{"compound": "isolated neutral Mo–Tl atom pair", "system": "lowest-lying electronic state obtained", "method": "scalar-relativistic r2SCAN", "HOMO energy at 1.5 Å [eV]": -4.46, "HOMO energy at 1.6 Å [eV]": -4.27, "HOMO energy at 1.8 Å [eV]": -4.00, "HOMO energy at 2 Å [eV]": -3.95, "HOMO energy at 2.2 Å [eV]": -3.66, "HOMO energy at 2.4 Å [eV]": -3.43}
{"compound": "isolated neutral N–Se atom pair", "system": "lowest-lying electronic state obtained", "method": "scalar-relativistic r2SCAN", "HOMO energy at 0.4 Å [eV]": -3.28, "HOMO energy at 0.45 Å [eV]": -3.44, "HOMO energy at 0.5 Å [eV]": -3.16, "HOMO energy at 0.6 Å [eV]": -2.86, "HOMO energy at 0.7 Å [eV]": -3.68, "HOMO energy at 0.8 Å [eV]": -3.28}
{"compound": "isolated neutral N–Sn atom pair", "system": "lowest-lying electronic state obtained", "method": "scalar-relativistic r2SCAN", "HOMO energy at 0.15 Å [eV]": -2.70, "HOMO energy at 0.2 Å [eV]": -4.91, "HOMO energy at 0.25 Å [eV]": -4.58, "HOMO energy at 0.3 Å [eV]": -4.35, "HOMO energy at 0.35 Å [eV]": -3.87, "HOMO energy at 0.4 Å [eV]": -2.59}
{"compound": "isolated neutral F–Hf atom pair", "system": "lowest-lying electronic state obtained", "method": "scalar-relativistic r2SCAN", "HOMO energy at 0.2 Å [eV]": -3.17, "HOMO energy at 0.25 Å [eV]": -3.10, "HOMO energy at 0.3 Å [eV]": -3.17, "HOMO energy at 0.35 Å [eV]": -3.99, "HOMO energy at 0.4 Å [eV]": -4.20, "HOMO energy at 0.45 Å [eV]": -5.07}
{"compound": "isolated neutral H–Te atom pair", "system": "lowest-lying electronic state obtained", "method": "scalar-relativistic r2SCAN", "HOMO energy at 1.2 Å [eV]": -5.71, "HOMO energy at 1.3 Å [eV]": -5.68, "HOMO energy at 1.4 Å [eV]": -5.66}
{"compound": "an isolated pair of neutral Cl and Zn atoms", "system": "lowest electronic state found", "method": "scalar-relativistic r2SCAN", "HOMO energy at 0.5 Å [eV]": -2.44, "HOMO energy at 0.6 Å [eV]": -1.65, "HOMO energy at 0.7 Å [eV]": -2.45, "HOMO energy at 0.8 Å [eV]": -3.13, "HOMO energy at 0.9 Å [eV]": -3.56, "HOMO energy at 1 Å [eV]": -3.88}
{"compound": "isolated neutral O–Cu atom pair", "system": "lowest-lying electronic state obtained", "method": "scalar-relativistic r2SCAN", "HOMO energy at 0.125 Å [eV]": -5.60, "HOMO energy at 0.15 Å [eV]": -6.98, "HOMO energy at 0.2 Å [eV]": -6.11, "HOMO energy at 0.25 Å [eV]": -5.12, "HOMO energy at 0.3 Å [eV]": -4.47, "HOMO energy at 0.35 Å [eV]": -6.14}
{"compound": "an isolated pair of neutral S and Ti atoms", "system": "lowest electronic state found", "method": "scalar-relativistic r2SCAN", "HOMO energy at 1 Å [eV]": -3.28, "HOMO energy at 1.1 Å [eV]": -2.95, "HOMO energy at 1.2 Å [eV]": -3.05, "HOMO energy at 1.3 Å [eV]": -3.36, "HOMO energy at 1.4 Å [eV]": -3.32, "HOMO energy at 1.5 Å [eV]": -3.42}
{"compound": "isolated neutral Fe–Rb atom pair", "system": "lowest-lying electronic state obtained", "method": "scalar-relativistic r2SCAN", "HOMO energy at 0.25 Å [eV]": -2.82, "HOMO energy at 0.3 Å [eV]": -3.68, "HOMO energy at 0.35 Å [eV]": -4.57, "HOMO energy at 0.4 Å [eV]": -4.65, "HOMO energy at 0.45 Å [eV]": -4.78, "HOMO energy at 0.5 Å [eV]": -3.95}
{"compound": "isolated neutral Na–Re atom pair", "system": "lowest-lying electronic state obtained", "method": "scalar-relativistic r2SCAN", "HOMO energy at 1.2 Å [eV]": -3.07, "HOMO energy at 1.3 Å [eV]": -3.01, "HOMO energy at 1.4 Å [eV]": -3.31, "HOMO energy at 1.5 Å [eV]": -3.57, "HOMO energy at 1.6 Å [eV]": -3.74, "HOMO energy at 1.8 Å [eV]": -3.42}
{"compound": "isolated neutral Mg–Pd atom pair", "system": "lowest-lying electronic state obtained", "method": "scalar-relativistic r2SCAN", "HOMO energy at 0.5 Å [eV]": -5.26, "HOMO energy at 0.6 Å [eV]": -5.69, "HOMO energy at 0.7 Å [eV]": -5.56, "HOMO energy at 0.8 Å [eV]": -4.61, "HOMO energy at 0.9 Å [eV]": -4.08, "HOMO energy at 1 Å [eV]": -3.43}
{"compound": "an isolated pair of neutral Li and Sr atoms", "system": "lowest electronic state found", "method": "scalar-relativistic r2SCAN", "HOMO energy at 2.4 Å [eV]": -2.68, "HOMO energy at 2.6 Å [eV]": -2.47, "HOMO energy at 2.8 Å [eV]": -2.72, "HOMO energy at 3 Å [eV]": -2.76}
{"compound": "isolated neutral He–Pb atom pair", "system": "lowest-lying electronic state obtained", "method": "scalar-relativistic r2SCAN", "HOMO energy at 1.4 Å [eV]": -4.38, "HOMO energy at 1.5 Å [eV]": -4.32, "HOMO energy at 1.6 Å [eV]": -4.26, "HOMO energy at 1.8 Å [eV]": -4.20, "HOMO energy at 2 Å [eV]": -4.18, "HOMO energy at 2.2 Å [eV]": -4.17}
{"compound": "isolated neutral Y–Te atom pair", "system": "lowest-lying electronic state obtained", "method": "scalar-relativistic r2SCAN", "HOMO energy at 1.4 Å [eV]": -3.26, "HOMO energy at 1.5 Å [eV]": -3.50, "HOMO energy at 1.6 Å [eV]": -3.29, "HOMO energy at 1.8 Å [eV]": -3.92, "HOMO energy at 2 Å [eV]": -3.86, "HOMO energy at 2.2 Å [eV]": -3.98}
{"compound": "isolated neutral Be–N atom pair", "system": "lowest-lying electronic state obtained", "method": "scalar-relativistic r2SCAN", "HOMO energy at 0.05 Å [eV]": -2.90, "HOMO energy at 0.07 Å [eV]": -2.81, "HOMO energy at 0.1 Å [eV]": -2.68, "HOMO energy at 0.125 Å [eV]": -2.50, "HOMO energy at 0.15 Å [eV]": -2.35, "HOMO energy at 0.2 Å [eV]": -2.49}
{"compound": "an isolated pair of neutral Si and Hg atoms", "system": "lowest electronic state found", "method": "scalar-relativistic r2SCAN", "HOMO energy at 0.6 Å [eV]": -7.08, "HOMO energy at 0.7 Å [eV]": -7.13, "HOMO energy at 0.8 Å [eV]": -6.75, "HOMO energy at 0.9 Å [eV]": -5.61, "HOMO energy at 1 Å [eV]": -5.47, "HOMO energy at 1.1 Å [eV]": -5.85}